RaO (radium oxide) in P6$_3$/mmc, no. 194
functional: GGA-PBEsol
bulk modulus: 69 GPa

Sc$_3$Cu$_4$ in I4/mmm, no. 139, +0.8% isotropic strain within the (001) plane
functional: HSE
density of states within about 0.2 eV of the Fermi level: 0.382 states/eV per atom
spin polarisation near the Fermi level: 17.95 %
largest spin moment on one atom: 0.323 μB
energy relative to the unstrained cell: 0.881 meV/atom
mean in-plane stress, positive in tension: 0.981 GPa

TiAg2Al in Fm-3m
functional: HSE
elastic constant C44: 77.73 GPa
Poisson's ratio (Hill average): 0.380

body-centered cubic silver phosphate
functional: revTPSS
onset of strong absorption (10 per μm): 3.630 eV
reflectance at 589 nm: 14.43 %
refractive index at 589 nm: 2.206
extinction coefficient at 589 nm: 0.181
refractive index at 193 nm: 1.710
extinction coefficient at 193 nm: 0.944
experiment: refractive index 1.975 (cubic H2_1, at 589 nm)

Pt$_5$Ag in Cmmm, no. 65
functional: SevenNet-l3i5 (machine-learned potential)
shear modulus (Hill average): 49.82 GPa
Young's modulus (Hill average): 138.7 GPa
Poisson's ratio (Hill average): 0.392
longitudinal speed of sound in a polycrystal: 3.868 km/s
transverse speed of sound in a polycrystal: 1.631 km/s
elastic Debye temperature: 217.9 K

CaLi in Pm-3m
functional: HSE12s+SOC
volume: 33 Å³ per atom

K2PdHg2Cl8 in C2/m
functional: PET-OMat-S (machine-learned potential)
volume: 30 Å³ per atom

Co$_2$Pt in P$\bar{3}$m1, no. 164, +2% isotropic strain within the (0001) plane
functional: r²SCAN-L
calculated band gap: 0.0 eV

Sc$_2$CI$_2$ in P$\bar{3}$m1, no. 164
functional: HSE12s
calculated band gap: 0.8 eV

Sr$_2$NbN$_3$ in C2/c, no. 15, biaxially strained by +2% in the (001) plane, cell otherwise fixed
functional: SevenNet-0+D3(BJ) (machine-learned potential)
energy relative to the unstrained cell: 6.814 meV/atom
mean in-plane stress, positive in tension: 2.949 GPa

BaAgCl$_6$ in R$\bar{3}$m, no. 166
functional: r²SCAN
lattice constant a: 9.567 Å
lattice constant c: 7.895 Å
density: 3.645 g/cm³
mean distance to the nearest neighbour: 2.543 Å

WSSe in R3m, no. 160
functional: r²SCAN+rVV10
remark: doubtful: it includes the strain energy of another functional's geometry
energy relative to the P3m1 order with 13% unlike pairs: -4.439 meV/atom

Mo$_4$Cr$_3$WMn$_4$In$_4$ in P$\bar{4}$3m, no. 215
functional: PBEsol+DMFT
largest lasting moment of a d shell in the paramagnet: 2.036 μB
largest instantaneous moment of a d shell: 2.728 μB
mass enhancement of the quasiparticles: 3.059

Ag2LiSbSe4 in I-42m
functional: HSEsol
calculated band gap: 1.0 eV

NiZn$_2$Cu$_5$ in Pmmm, no. 47
functional: r²SCAN
formation energy: -0.1 eV per atom

Ca7Sb3O2 in I4/mmm
functional: r²SCAN
density: 3.871 g/cm³
mean distance to the nearest neighbour: 2.665 Å
lattice constant a: 4.698 Å
lattice constant c: 26.35 Å
mean distance from the Sb site to its first shell of neighbours: 3.330 Å